Calculated properties

crystal	symmetry	method	result
Y3Zr2TaN6	C2/m, No. 12	HSE06 hybrid DFT	bandgap calculated with spin–orbit coupling (SOC) 0.00 eV
Tl5Se2Br	I4/mcm, No. 140	r²SCAN+rVV10	theoretical min. direct gap (incl. SOC) 0.27 eV
Y2Ir3AlSi4	P-4m2, No. 115	r2SCAN meta-GGA	width of the hyperbolic frequency range 0.00 eV; interband ε_2 averaged over 800–2500 nm 33
Ca6Au5Zn	Immm, No. 71	r2SCAN meta-GGA	average atomic basin volume of calcium from Bader analysis 14.0 Å^3; average atomic basin volume of gold from Bader analysis 34.0 Å^3; average atomic basin volume of zinc from Bader analysis 28.4 Å^3